transition-state theory on optB88-vdW//r2SCAN+rVV10 (no better than guessing on published processes) predicts that the initial uptake of tetrakis(dimethylamido)hafnium after the inhibitor aniline (100 Pa; a full layer wherever it stays) on bare W(110) vs. β-Si$_3$N$_4$(0001) (6.0 nm⁻² OH, 6.0 nm⁻² NH) (precursor at 10 Pa) (remark: r2SCAN+rVV10 missed its lab check on sticking probabilities; first steps on ideal surfaces, not a film's selectivity; the slab has a lower form; this approach missed its lab check on selectivity; uptake on W(110) is rough) has a log10 of the uptake rate on W(110) over that on hydroxylated Si$_3$N$_4$ at 150 °C of -4.1, a log10 of the uptake rate on W(110) over that on hydroxylated Si$_3$N$_4$ at 250 °C of -5.4 and a log10 of the uptake rate on W(110) over that on hydroxylated Si$_3$N$_4$ at 350 °C of -6.2.